First-principles data

At the TASK level, a germanium dangling bond back-bonded to three germanium atoms near the interface of GeO2 with Ge(111) (1.0 Å into the Ge from interface 1) (remark: one site in one model; the same calculation in HSE06 failed its lab check on Si and SiC) shows an effective Hubbard correlation energy U of the defect at charge 0 of 0.53 eV.
At the r2SCAN+rVV10//rev-vdW-DF2 level, atomic O adsorbed on Ir(111) precovered with 1.9 (MeCp) per nm² (1.61 nm² cell) (remark: the same calculation in rev-vdW-DF2 missed its lab check on clean surfaces) shows an energy of formation from H2O(g) and H2(g) of 0.37 eV.
At the DFT (r2SCAN) level, palladium impurity at the CSL Σ5 (210)[001] symmetric tilt boundary in fcc copper (substituting for Cu 2.6 Å from the boundary plane, one solute atom per 0.86 nm²) (remark: this method missed its lab check) shows a segregation energy from substitutional solution in bulk copper (negative when the solute is bound) of 0.01 eV.
According to PBEsol (partly with r2SCAN force constants) + T-matrix and Boltzmann transport, Ti on Mg's site in MgO in Fm-3m (charge +2, no free-carrier scattering, 1e20 defects/cm³) (remark: the same calculation in r2SCAN missed its lab check on dopants that give free carriers; the defect's scattering is probably a little low) has an average phonon-defect scattering rate at 2 THz of 0.20 ns⁻¹, an average phonon-defect scattering rate at 3 THz of 1.0 ns⁻¹, an average phonon-defect scattering rate at 4 THz of 4.3 ns⁻¹, an average phonon-defect scattering rate at 6 THz of 110 ns⁻¹, an average phonon-defect scattering rate at 8 THz of 110 ns⁻¹ and an average phonon-defect scattering rate at 12 THz of 170 ns⁻¹.
According to B2GP-PLYP-D3(BJ)//ωB97X-D3(BJ), BBr2(SH)(g) dissociating to BBr2(g) and SH(g) (remark: not checked against measurements) has a bond dissociation energy at 0 K of 4.40 eV.
At the r2SCAN+rVV10 level, the band of the bend of OH bonded to three Zn (the higher in wavenumber of 2 such; 4 modes per cell) at the reacting site before the step O-H* + MoO2Cl2 → O-MoO2Cl* + HCl on hydroxylated (0001) surface of wurtzite ZnO with 5.6 bridging OH groups per nm² (1.1 nm² cell) (remark: such values missed their lab check in r2SCAN+rVV10; the slab has an unscreened polarization field) shows a harmonic vibrational frequency (intensity-weighted average) of 590 cm^-1 and an ω_harm (D in place of H) of 442 cm^-1.
According to transition-state theory on rev-vdW-DF2//r2SCAN+rVV10, the reaction MeSH → SMe* + H* (by S-H scission, opening one of the surface's Si-O bonds; MeSH = methanethiol) on amorphous SiO2 with a methylated surface, used as a model of SiOCH, having 2.8 Si-CH3 and 1.4 OH per square nanometer (1.45 nm² cell, gas at 10 Pa) (remark: this method missed its lab check on sticking probabilities; one patch of a glass that a learned potential made; the product can fall back, so it assumes a further step that takes 1 s; the slab may have a lower form) has a log10(net TOF / s⁻¹) at 150 °C, without competing reactions of -13.4, a log10(net TOF / s⁻¹) at 250 °C, without competing reactions of -13.4, a log10(net TOF / s⁻¹) at 350 °C, without competing reactions of -13.3 and a log10(net TOF / s⁻¹) at 450 °C, without competing reactions of -13.2.
According to PBEsol (partly with r2SCAN force constants) + T-matrix and Boltzmann transport, a vacant O lattice site in c-diindium trioxide (neutral, 1e20 defects/cm³, 300 K, relaxation-time approximation) (remark: the same calculation in r2SCAN missed its lab check; a lower structure may have been missed; this charge state may not be the stable one) has a 50% accumulation frequency of the lattice thermal conductivity of 1.2 THz and a phonon mean free path at 50% cumulative thermal conductivity of 100 nm.
According to rev-vdW-DF2//r2SCAN+rVV10, the reaction H2O(g) → OH* + H* (dissociative adsorption) at neighbouring atoms of two dimers in one row (bare Ge and bare Ge) on 2×1-reconstructed clean Ge(001) (2.56 nm² cell) (remark: not checked against measurements) has a pre-reaction adsorption energy, negative when bound of -0.48 eV and an E(product) − E(separated reactants) of -0.72 eV.
At the r2SCAN+rVV10 level, the reaction O-ZnEt* + H2O → O-Zn(OH)* + C2H6 (co-reactant's ligand exchange; following O-H* + ZnEt2 → O-ZnEt* + C2H6; the grafted Zn is bonded to one O and two OH of the surface) on hydroxylated β-Ga2O3(010) with 5.8 terminal and 5.8 bridging OH/nm² (1.37 nm² cell) shows a zero-point energy correction to the activation energy from the adsorbed state of -0.14 eV, a ZPE(TS) − ZPE(separated reactants) of 0.00 eV, a zero-point correction to E_ads before reaction of 0.14 eV and a ΔZPE of reaction (separated reactants → separated products) of 0.09 eV.
According to HSE06-D3(BJ)//r2SCAN+rVV10, the reaction [C5H7O2]* + Ru(C6H6)(chd) → [C5H7O2]Ru(C6H6)* + chd (Ru(C6H6)(chd) = (benzene)(1,3-cyclohexadiene)ruthenium) at a full inhibitor layer of acetylacetone (enol) (bound by Hacac + NH2* → C5H7O2* + NH3; 3.4 per nm²), less one molecule per cell, on amorphous Si3N4 with surface densities of 4.3 NH2 and 4.3 NH per nm² (1.16 nm² cell) (remark: not checked against measurements; its edge-sharing tetrahedra may be unusually reactive; one patch of a glass that a learned potential made; the slab has a lower form) has an energy of the separated products relative to the separated reactants of 1.64 eV.
At the r2SCAN+rVV10 level, a free-standing (111) slab of polar orthorhombic (Pca21) Hf0.5Zr0.5O2 with 5 cation layers (polar axis c, Hf and Zr in alternate planes, in-plane lattice relaxed, with areas as cut, bare) (remark: the same calculation in HSE06 missed its lab check; the k-mesh can miss a band edge) shows an IE from the bulk valence band edge (P⁺ face) of 6.23 eV and an ionisation energy from the bulk band edge (polarisation's negative face) of 8.33 eV.